* isolated Ru adatom at the A-type step (square microfacet) of Ru(0001), with every third edge site occupied by Ti: transition-state theory on r2SCAN+rVV10 with PBEsol's prefactor (remark: this method missed its lab check on barriers; the adatom is metastable, as it's lower once it enters or rearranges the surface; the slab's magnetism may be an artefact; the added element's arrangement is assumed) rate per path of hopping along the step's foot (25 °C) 1.2e-08 s⁻¹, rate per path of hopping along the step's foot (100 °C) 0.00016 s⁻¹, rate per path of hopping along the step's foot (250 °C) 8.4 s⁻¹, rate per path of hopping along the step's foot (400 °C) 3400 s⁻¹
* one adsorbed Rh atom at a B-type step (triangular microfacet) of Rh(111) with an alternating Rh–W step edge: transition-state theory on r2SCAN+rVV10 with PBEsol's prefactor (remark: this method missed its lab check on barriers; the slab's magnetism may be an artefact; the added element's arrangement is assumed) rate per path of hopping along the step's foot (25 °C) 1.7e-06 s⁻¹, rate per path of hopping along the step's foot (100 °C) 0.0074 s⁻¹, rate per path of hopping along the step's foot (250 °C) 100 s⁻¹, rate per path of hopping along the step's foot (400 °C) 21000 s⁻¹
* one adsorbed Ir atom at a B-type step (triangular microfacet) of Ir(111) with an alternating Ir–Cu step edge: transition-state theory on r2SCAN+rVV10 (remark: this method missed its lab check on barriers; the adatom is metastable, as it's lower once it enters or rearranges the surface; the added element's arrangement is assumed) rate per path of hopping along the step's foot (25 °C) 2.4 s⁻¹, rate per path of hopping along the step's foot (100 °C) 580 s⁻¹, rate per path of hopping along the step's foot (250 °C) 290000 s⁻¹, rate per path of hopping along the step's foot (400 °C) 9.3e+06 s⁻¹
* one adsorbed Cu atom at a B-type step (triangular microfacet) of Cu(111) with an alternating Cu–Ag step edge: transition-state theory on r2SCAN+rVV10 (remark: this method missed its lab check on barriers; the adatom is metastable, as it's lower once it enters or rearranges the surface; the added element's arrangement is assumed) rate per path of hopping along the step's foot (25 °C) 890 s⁻¹, rate per path of hopping along the step's foot (100 °C) 71000 s⁻¹, rate per path of hopping along the step's foot (250 °C) 1e+07 s⁻¹, rate per path of hopping along the step's foot (400 °C) 1.6e+08 s⁻¹